{"formula": "K2SbO3F", "sg": "I4mm", "xc": "AM05", "average electron effective mass [m_e]": 0.46}
{"formula": "Cu2SnBr6", "sg": "R-3", "xc": "r²SCAN+D3(BJ)-ATM", "average electron effective mass [m_e]": 0.23}
{"formula": "B7NP6", "sg": "R3", "xc": "GFN1-xTB (tight binding)", "average electron effective mass [m_e]": 0.58}
{"formula": "TaScN2O", "sg": "Ima2", "xc": "r²SCAN-L", "average electron effective mass [m_e]": 0.40}
{"formula": "Sc4Si3GeO14", "sg": "Pm", "xc": "r2SCAN", "remark": "doubtful", "average electron effective mass [m_e]": 7.54}
{"formula": "AlInMgSe4", "sg": "I-4", "xc": "PBEsol", "average electron effective mass [m_e]": 0.19}
{"formula": "TiNa2K2Te4", "sg": "C222", "xc": "PBEsol", "remark": "doubtful", "average electron effective mass [m_e]": 1.62}
{"formula": "TiRb2Cl2Br4", "sg": "C2/m", "xc": "LDA", "remark": "doubtful", "average electron effective mass [m_e]": 2.21}
{"formula": "CsRbLiSb", "sg": "P21/m", "xc": "r2SCAN", "average electron effective mass [m_e]": 0.21}
{"formula": "InBN2", "sg": "P-4m2", "xc": "PBEsol", "average electron effective mass [m_e]": 0.16}
{"formula": "Zn5MgTe6", "sg": "P3m1", "xc": "r²SCAN+D3(BJ)", "average electron effective mass [m_e]": 0.13}
{"formula": "Pb2Sb2O4BrCl", "sg": "Amm2", "xc": "PBEsol", "average electron effective mass [m_e]": 0.30}
{"formula": "Pb2SeS3", "sg": "Pm", "xc": "SG4", "average electron effective mass [m_e]": 0.51}
{"formula": "SnMgRb2Se4", "sg": "I-4", "xc": "r2SCAN", "average electron effective mass [m_e]": 0.37}
{"formula": "ordered ScAl0.5In0.5O3", "sg": "P2_1/c", "xc": "r2SCAN", "average electron effective mass [m_e]": 0.68}
{"formula": "MnSiO3", "sg": "R-3", "xc": "optB88-vdW", "remark": "doubtful", "average electron effective mass [m_e]": 7.26}
{"formula": "PtHf2S2Se4", "sg": "P3m1", "xc": "r²SCAN+rVV10", "average electron effective mass [m_e]": 0.54}
{"formula": "Ca2NaPO", "sg": "P4/mmm", "xc": "mBJ", "average electron effective mass [m_e]": 0.38}
{"formula": "B6SbP5", "sg": "P31m", "xc": "HSE06", "average electron effective mass [m_e]": 0.34}
{"formula": "PbFCl-type LaSeF", "sg": "P4/nmm", "xc": "r2SCAN", "average electron effective mass [m_e]": 0.47}
{"formula": "TiLi2O3", "sg": "Cmmm", "xc": "SCAN+rVV10", "average electron effective mass [m_e]": 0.93}
{"formula": "PdGeF6", "sg": "R-3m", "xc": "MS0", "remark": "doubtful: it relaxed to a cell whose proportions differ from the given one's by over 8%", "average electron effective mass [m_e]": 0.87}
{"formula": "ordered Hg0.25Zn0.75S0.75Se0.25", "sg": "P3m1", "xc": "LDA", "average electron effective mass [m_e]": 0.10}
{"formula": "ordered Sc0.5In0.5N", "sg": "Cm", "xc": "PBEsol", "average electron effective mass [m_e]": 0.26}
{"formula": "Li2Tl2STe2Se", "sg": "C2", "xc": "r²SCAN+D4", "average electron effective mass [m_e]": 0.20}
{"formula": "ordered Hg0.25Zn0.75Se0.25Te0.75", "sg": "R3m", "xc": "HSE06", "average electron effective mass [m_e]": 0.09}
{"formula": "Lu2PdZnO6", "sg": "R-3", "xc": "r2SCAN", "average electron effective mass [m_e]": 2.24}
{"formula": "Ga2In5Sb7", "sg": "I-4m2", "xc": "HSE06", "remark": "doubtful: the gap is so narrow that the bands may be inverted", "average electron effective mass [m_e]": 0.02}
{"formula": "LiN3", "sg": "R-3m", "xc": "r2SCAN", "average electron effective mass [m_e]": 1.60}
{"formula": "Ga4BP5", "sg": "R3m", "xc": "HSE06", "average electron effective mass [m_e]": 0.24}
{"formula": "InGaAlN3", "sg": "P63mc", "xc": "r2SCAN", "average electron effective mass [m_e]": 0.17}
{"formula": "LiBiSSe", "sg": "R3m", "xc": "PBEsol", "average electron effective mass [m_e]": 0.21}